First-principles data

GGA-PBEsol predicts that the (11-20) surface of In2NP in P3m1 (9.5 Å film) has a γ_surf of 0.45 J m-2.
rev-vdW-DF2 predicts that Li_Cu in NiCuAl3 in P-3m1 (1 in 6) (remark: doubtful: it includes the strain energy of another functional's geometry) has a ΔE_sub of 0.65 eV.
GGA-PBEsol predicts that a (11-20) slab of ordered Hf0.5Zr0.5 in P-6m2 (7.9 Å film) has a mean nearest-neighbour distance of 2.990 Å, a distance between the top and bottom atomic planes of the slab of 6.075 Å and a shortest interatomic distance of 2.966 Å.
PET-OMat-S (machine-learned potential) gives Ti_Sc (site 1 of 3) in Sc5InN6 in Cmmm (1 in 10) a ΔE_sub of 0.58 eV.
PET-OMat-S (machine-learned potential) gives a (001) slab of PtCo2Si6 in Immm (22.8 Å film) a γ_surf of 1.64 J m-2.
HSEsol predicts that N_O (next to 1 Si and 2 Ti) in TiSiO4 (titanium orthosilicate) in Cmmm (1 in 16) (remark: doubtful) has a computed largest E_g near the Fermi energy of 1.650 eV.
GGA-PBEsol gives ScInGaN3 in P3m1 a relative permittivity ε_r (electronic contribution, averaged over directions) of 9.469.
PBE+D3(BJ) predicts that a sheet of Bi2Sb2SeTe5 in Pm (1 layer) has a ΔE_f of -0.11 eV per atom.